Computed values

When a (010)-oriented monoclinic Ga₂AlBAs₄ surface [Cm, #8] (9.6 Å slab) is calculated with r2SCAN+rVV10, the ionization potential is 5.24 eV.